Simulation summary

- cadmium metastannate, (0001)-oriented film, ≈15-Å-thick layer with the outermost Cd substituted by Zn, indices in the ordered crystal's lattice basis: HSE06@PBE computed band gap 3.22 eV
- Ag<sub>3</sub>CuSn<sub>2</sub> (Immm), (010)-oriented surface, film 8.4 angstroms in thickness: DFT (r2SCAN) (remark: doubtful) density of states within about 0.2 eV of the Fermi level 0.368 states/eV per atom
- YSc<sub>2</sub>Al<sub>2</sub>N<sub>5</sub> (R3m): DFT (r2SCAN) computed widest gap near the Fermi level 0.564 eV, computed gap between filled and empty levels 0.564 eV
- WMo<sub>2</sub> (P-3m1), zirconium substituting for tungsten, doped with 16.7% zirconium: DFT (r2SCAN) density of states within about 0.4 eV of the Fermi level 0.496 states/eV per atom
- Hf<sub>2</sub>SSe<sub>2</sub>Te (P3m1), neutral hafnium self-interstitial, 24 atoms per supercell, pure elements as reference: DFT-LDA (remark: doubtful: it includes the strain energy of another functional's geometry) formation energy -1.49 eV
- MgZn3S2Se2 (P3m1), neutral Se interstitial, 32-atom cell, from the pure elements: DFT-LDA (remark: doubtful: it includes the strain energy of another functional's geometry) formation energy 1.45 eV
- TaNb<sub>2</sub>CN<sub>2</sub> (Immm), (010)-oriented surface, film 8.8 angstroms in thickness: DFT (r2SCAN) density of states within about 0.2 eV of the Fermi level 0.433 states/eV per atom
- GeSb<sub>2</sub>Se<sub>2</sub>Te<sub>2</sub> (R3m), 2D sheet, 1 layer thick: rev-vdW-DF2 (remark: doubtful) electron affinity 4.99 eV